Calculated properties

With PET-OMat-S (machine-learned potential), we obtain for RbScTe2 (space group R-3m) (+0.5% uniaxial strain along [1-100]) a total energy per atom referenced to zero strain of 0.107 meV per atom and a uniaxial stress σ (positive in tension) of 0.202 GPa. With hybrid DFT (HSE06), we obtain for Cs2NaAsF6 (space group Fm-3m) a mean atomic volume of 18 Å³ per atom. With DFT (r2SCAN), we obtain for ZrWSn2S8 (space group C2/m) a ρ_calc of 4.519 g cm⁻³, an average nearest-neighbor distance ⟨d_NN⟩ of 2.482 Å, a lattice constant a of 12.67 Å, a unit cell dimension b of 7.444 Å, a unit cell dimension c of 7.152 Å and a conventional unit cell angle β of 123.1 °. With DD-r2SCANH, we obtain for Ba3Ca2SnS6 (space group C2) (on the lattice of Ba3Pb2SnS6) a calculated smallest valence-to-conduction band gap at the same k-point of 3.575 eV. Calculations on Au4Si (space group I-42m) (-4.5% uniaxial strain along [110]) with DFT (LDA) yield an electronic density of states near the Fermi level (within about 0.2 eV) of 0.132 states/eV per atom and a uniaxial stress σ (positive in tension) of -4.003 GPa. With HISS, we obtain for PbSnSTe (space group C2/m) a calculated band gap E_g of 0.5 eV. Calculations on Al2NP (space group R3m) (-1.2% biaxial strain in the (0001) plane) with rev-vdW-DF2 yield a total energy per atom referenced to zero strain of 3.356 meV per atom and an average in-plane stress (tensile positive) of -2.932 GPa. With DFT (r2SCAN), we obtain for LiBiS2 (space group R-3m) (remark: without LO-TO splitting) a highest Γ-point phonon frequency of 575 cm-1. Calculations on Ag2CdI4 (space group I-42m) (+2.4% biaxial strain in the (100) plane) with GFN1-xTB (tight binding) yield a mean atomic volume of 39 Å³ per atom. Calculations on Zn2PtAg (space group P4/mmm) with WC yield a lowest Γ-point phonon frequency excluding acoustic modes (imaginary reported as negative) of 86.77 cm-1. Calculations on Rb2YGaBr6 (space group R-3) with DFT (r2SCAN) yield an E_f of -1.9 eV atom⁻¹. Calculations on GeSi7 (space group Pmm2) (+3% uniaxial strain along [001]) with M06-2X yield a calculated smallest valence-to-conduction band gap at the same k-point of 3.388 eV.